Computed values

[optB88-vdW//rev-vdW-DF2] reaction CH3C(C)C(CH)CH3* + O* → CH3C(C)C(C)CH3* + OH* on the Ru(10-11) surface (remark: not checked against measurements): ΔE_rxn (species adsorbed separately) = 0.09 eV